crystal & symmetry & case & functional & remark & avg. NN distance r$_{NN}$ [Å] & vertical distance between the film's topmost and bottommost nuclei [Å] & minimum atomic pair distance r$_{min}$ [Å] \\
\hline
(1 1 0)-oriented Te$_8$WZr surface & P422 & 13.7 Å film & DFT-PBEsol & - & 2.803 & 13.22 & 2.717 \\
(1 1 0)-oriented Si$_4$TiV surface & F222 & 8.1 Å film & DFT-PBE & - & 2.471 & 7.103 & 2.416 \\
(11-20)-oriented FeNiSi$_4$ surface & R-3m & 5.7 Å film & DFT-PBE & doubtful & 2.309 & 3.916 & 2.279 \\
(0 1 0)-oriented MoSi$_8$W$_3$ surface & Immm & 7.8 Å film & DFT-PBEsol & - & 2.536 & 6.330 & 2.522 \\
NaO2 & Pnnm & (010) surface, 11.1 Å film & DFT-PBEsol & - & 1.667 & 9.357 & 1.334 \\
MnCoSn & P63/mmc & (11-20) surface, 4.3 Å film & DFT-PBEsol & - & 2.506 & 3.144 & 2.478 \\
(11-20)-oriented InN$_2$Sc surface & R-3m & 8.2 Å film & DFT-PBE & - & 2.196 & 6.619 & 2.075 \\
(10-10)-oriented N$_3$TiZr$_2$ surface & P-3m1 & 10.9 Å film & DFT-PBEsol & - & 2.103 & 9.706 & 1.916 \\
AuGa & Pnma & (001) surface, 16.1 Å film & DFT-PBE & - & 2.642 & 14.75 & 2.611 \\
(0 1 0)-oriented AgCoCu surface & P2$_1$/m & 5.4 Å film & DFT-PBE & - & 2.445 & 4.340 & 2.239 \\
(11-20)-oriented PdTe$_2$ surface & P-3m1 & 10.1 Å film & DFT-PBEsol & - & 2.606 & 7.781 & 2.587 \\
(11-20)-oriented CuS$_2$Zn surface & P3m1 & 5.6 Å film & DFT-PBE & - & 2.232 & 4.129 & 2.142 \\
HfTiO4 & P21212 & (010) surface, 7.6 Å film & DFT-PBEsol & - & 1.907 & 6.651 & 1.802 \\
(1 1 0)-oriented rocksalt SSr surface & Fm-3m & 6.4 Å film & DFT-PBE & - & 2.971 & 4.215 & 2.937 \\
(1 1 0)-oriented L10 FeNi surface & - & 7.1 Å film & DFT-PBE & - & 2.473 & 5.314 & 2.465 \\
(11-20)-oriented Al$_3$AsGaP$_3$ surface & R3m & 3.9 Å film & DFT (LDA) & - & 2.294 & 2.598 & 2.264 \\